Calculated properties

Crystal, System, Theory, Remark, "TS energy shift, covered minus clean surface, gas-referenced [eV]"
N2H4* → NH2NH* + H* on ethylbenzene-precovered Ru(10-15) (1.8 molecules/nm²), "1.69 nm² cell, PhEt: ethylbenzene", RPBE//rev-vdW-DF2, the clean surface's cell may differ in width, 0.41
surface reaction Mo((CH3)3CN)2(N(CH3)2)2* -> Mo((CH3)3CN)(N(CH3)2)2* + (CH3)3CN* on NH/Mo(321) at 9.0 NH per nm², 1.67 nm² of surface per periodic cell, RPBE//rev-vdW-DF2, "the barrier may be far too high, as the path may not begin at the reactant's lowest pose; the layer rearranges into a higher form than its reference, and a lower one may exist; the search may have missed a lower arrangement of the layer; DFT didn't follow the whole path; the clean surface's value is doubtful", 4.19